Calculated properties

Within r²SCAN+rVV10//rev-vdW-DF2, the reaction Ni(Me-amd)2* + H* → Ni(Me-amd)* + HMe-amd* on Ni/Si-terminated NiSi(010) (axes b < a < c) (HMe-amd: N,N'-dimethylacetamidine, Me-amd: N,N'-dimethylacetamidinate) (remark: the same calculation in rev-vdW-DF2 missed its lab check; the surface itself rearranges; only an estimate, as no saddle converged) is found to have a reaction barrier referenced to the separately adsorbed reactants of 0.96 eV.
Within RPBE//rev-vdW-DF2, the reaction Ru(dmpd)2* + O* → Ru(CH3C(CH)CHC(CH2)CH3)(dmpd)* + OH* on Ru(10-15) precovered with 5.9 O per nm² (1.69 nm² cell, dmpd: 2,4-dimethylpentadienyl) (remark: the layer rearranges into a higher form than its reference, and a lower one may exist; the search may have missed a lower arrangement of the layer) is found to have a reaction barrier referenced to the separately adsorbed reactants of 1.61 eV.
the reaction Rh(hfac)(CO)2* + H* → Rh(CO)2* + Hhfac* on Rh(211) (Hhfac: hexafluoroacetylacetone (enol), hfac: hexafluoroacetylacetonate) was studied in rev-vdW-DF2 (remark: this method missed its lab check; only an estimate, as no saddle converged), where its reaction barrier referenced to the separately adsorbed reactants equals 0.89 eV.
the reaction Cu(Me-amd)* + H* → Cu* + HMe-amd* on Al/Cu-terminated θ-CuAl2(101) (HMe-amd: N,N'-dimethylacetamidine, Me-amd: N,N'-dimethylacetamidinate) was studied in r²SCAN+rVV10//rev-vdW-DF2 (remark: the same calculation in rev-vdW-DF2 missed its lab check), where its reaction barrier referenced to the separately adsorbed reactants equals 1.47 eV.
the elementary step C6H6* + O* → cyclo-CCHCHCHCHCH* + OH* over Ir(100) was studied in rev-vdW-DF2 (remark: this method missed its lab check), where its reaction barrier referenced to the separately adsorbed reactants equals 1.10 eV.
the elementary step Si2H6* + F* ⟶ SiH3SiH2* + HF* on F-precovered Mo(110) at 7.1 F per nm² (slab cell with a surface area of 1.12 nm²) was studied in optB88-vdW//rev-vdW-DF2 (remark: the same calculation in rev-vdW-DF2 missed its lab check on clean surfaces' barriers; the layer rearranges into a higher form than its reference, and a lower one may exist; an adsorbate has partly split; an adsorbed state may be short-lived; it may split as it lands; the barrier may be far too high, as the path may not begin at the reactant's lowest pose), where its reaction barrier referenced to the separately adsorbed reactants equals 2.52 eV.
the reaction Zr(C2H5)Cp2Cl* + H* → ZrCp2Cl* + C2H6* on Al-terminated D023-ZrAl3(110) was studied in r²SCAN+rVV10//rev-vdW-DF2 (remark: the same calculation in rev-vdW-DF2 missed its lab check; a lower minimum lies just before the saddle), where its reaction barrier referenced to the separately adsorbed reactants equals 0.71 eV.